Simulation summary

We ran PET-OMat-S (machine-learned potential) on NbV3Ni8 [Immm, No. 71] and found that its bulk modulus is 196 GPa.
We ran DFT-PBEsol on Co3Pt3Ni2 [Fmmm] and found that its bulk modulus is 246 GPa.
We ran DFT-HSE06 on Sn2GeSi5 [P-42m, No. 111] and found that its bulk modulus is 76 GPa.
When AlPTe3Se [P1] is calculated with DFT-PBEsol, the bulk modulus is 21 GPa.
We ran DFT-PBEsol on La2RhGe [Amm2] and found that its bulk modulus is 73 GPa.
We ran PET-OMAD-S (machine-learned potential) on Zn4CdS5 [I-4m2, No. 119] and found that its bulk modulus is 72 GPa.
We ran WC on LaCu4In [F-43m] and found that its bulk modulus is 105 GPa.
When TiCu2Al3 [P4/mmm, No. 123] is calculated with DFT-PBEsol, the bulk modulus is 128 GPa.